formula; space group; observed; method; result
Cd3Se4Tl2; Pmc2_1; -; r2SCAN+rVV10; "density 6.66 g/cm³; energy above competing phases 44 meV/atom; cohesive energy 2.75 eV/atom"
CsMgAlF6; Imma; -; r²SCAN; "density 3.91 g/cm³; energy above competing phases -44 meV/atom; cohesive energy 5.00 eV/atom"
CoLi2O3; Fdd2; -; r2SCAN+U; density 4.21 g/cm³
GaIr2Sc; I4/mmm; -; GGA-PBE; "density 13.50 g/cm³; energy above competing phases 19 meV/atom; cohesive energy 6.11 eV/atom; states at Fermi level 0.15 per eV per atom"
BeCO3; P4122; -; r²SCAN; "density 2.27 g/cm³; cohesive energy 6.05 eV/atom"
Br6HfK2; P2_1/c; -; r²SCAN; "density 4.01 g/cm³; energy above competing phases -60 meV/atom; cohesive energy 3.63 eV/atom"
RhPd3Zn4; Im-3m; -; r²SCAN; "density 10.35 g/cm³; energy above competing phases -13 meV/atom; cohesive energy 3.54 eV/atom; states at Fermi level 0.24 per eV per atom"
CoGe2Ta6; P-62m; -; GGA-PBE; "density 14.28 g/cm³; energy above competing phases 2 meV/atom; cohesive energy 7.12 eV/atom; states at Fermi level 0.46 per eV per atom"
Pt2ScZn; Fm-3m; -; GGA-PBE; "density 12.79 g/cm³; cohesive energy 4.99 eV/atom; states at Fermi level 0.50 per eV per atom"
O5V2; P2_1; O5V2 (Pmmn): density = 3.357 g/cm³, cohesive energy = 5.68 eV per atom (atomization enthalpy at 298 K, from measured heats, thermochemical cycle); r²SCAN; "density 4.15 g/cm³; energy above competing phases 65 meV/atom; cohesive energy 5.77 eV/atom"
Cu2O; Pn-3m; density = 6.14 g/cm³ (cuprite, 298 K, specific gravity), cohesive energy = 1094.4 kJ/mol (standard enthalpy of atomisation at 298 K); r²SCAN; "density 6.21 g/cm³; energy above competing phases 27 meV/atom; cohesive energy 4.03 eV/atom"
NbNi3B4; P63/m; -; GGA-PBE; "density 7.14 g/cm³; energy above competing phases 65 meV/atom; cohesive energy 6.17 eV/atom; states at Fermi level 0.53 per eV per atom"